Simulation summary

r2SCAN+rVV10 run on Cu2PtBr5 (P1) finished: m_h at 16° to [100] = 0.98 m0, hole effective mass m_h* at 23° from [010] = 8.0 m0, hole effective mass at 21° from the c* axis = 13 m0
r2SCAN+rVV10 run on InSeCl (P21/c) finished: In-site V_zz = -17.2 ×10²¹ V/m², asymmetry parameter of the electric field gradient at In = 0.55, size of the In NMR quadrupolar coupling C_Q = 321 MHz, highest pure quadrupole resonance frequency of indium = 52.1 MHz, Se-site V_zz = -11.1 ×10²¹ V/m², asymmetry parameter of the electric field gradient at Se = 0.54
r2SCAN run on monoclinic KTl2SbF6 (P2_1/c, No. 14) finished: formation energy relative to the convex hull = 94 meV per atom, energy of cohesion = 3.60 eV per atom, mass per unit volume = 5.71 g cm⁻³, formation energy with SOC = -2.268 eV per atom
r2SCAN+rVV10 run on Na2AgSnCl6 (R3) finished: reflectance dip wavelength = 600 nm, reflectance at the dip = 3 %
r2SCAN+rVV10 shifted to the HSE06 gap run on triclinic C20H13ClS (P-1, No. 2) finished: n(0) = 1.98, ε_inf = 3.91, index of refraction n for 589 nm light = 2.15, Δn(λ → ∞) = 0.324, 589 nm birefringence = 0.432, absorption threshold for vertical transitions at α = 1 μm⁻¹ = 2.45 eV
r2SCAN+U run on triclinic La4Co3MnO12 (P-1, No. 2) finished: elastic stiffness constant C24 = 10.4 GPa, elastic stiffness constant C25 = 1.4 GPa, elastic stiffness constant C26 = -0.4 GPa, elastic stiffness constant C34 = 4.7 GPa, elastic stiffness constant C35 = -1.7 GPa, elastic stiffness constant C36 = 0.4 GPa
r2SCAN+rVV10 shifted to the HSE06 gap run on cubic Cs2RbRuCl6 (Fm-3m, No. 225) finished: n(0) = 1.75, ε_inf = 3.08, index of refraction n for 589 nm light = 1.87, absorption threshold for vertical transitions at α = 1 μm⁻¹ = 2.21 eV, calculated E_onset − E_g = 0.14 eV, absorption threshold for vertical transitions at α = 10 μm⁻¹ = 2.33 eV
r2SCAN+rVV10 run on rhombohedral La8P3OTe4 (R-3m, No. 166) finished: product of resistivity and electron mean free path along the least favourable axis = 72.2 ×10⁻¹⁶ Ω m²
r2SCAN run on orthorhombic Tl2BiF5 (Immm, No. 71) finished: ΔE(VB1–VB2) = 0.23 eV
r2SCAN shifted to the HSE06 gap run on NaAuO (I4/mmm) finished: refractive index at 589 nm (E ⊥ c) = 2.44, refractive index for 589 nm light polarised parallel to the c-axis = 2.19
r2SCAN run on orthorhombic BaCeNiS3 (Cmcm, No. 63) finished: site-resolved magnetic moment (Ce) = 0.49 μB, site-resolved magnetic moment (Ni) = -0.47 μB
r2SCAN run on monoclinic Na3Mn2TaSe6 (C2/m, No. 12) finished: enthalpy of formation = -1.09 eV per atom
r2SCAN+U run on rhombohedral Ag2MgMn2O6 (R-3, No. 148) finished: m_n* parallel to the (001) plane = 1.6 m0, effective mass of electrons along the crystallographic c axis = 2.7 m0
r2SCAN+rVV10 run on K2Ag2GeBr6 (C2/m) finished: electron effective mass along the b axis = 0.38 m0, out-of-plane (⊥ ab) electron effective mass m* = 0.45 m0, conduction-band effective mass along a = 0.85 m0
r2SCAN run on orthorhombic CuAu8Si2 (Immm, No. 71) finished: atomic volume = 17.5 Å3/atom
r2SCAN+U run on CsCaUCl6 (P-31c) finished: net magnetization = 0.10 T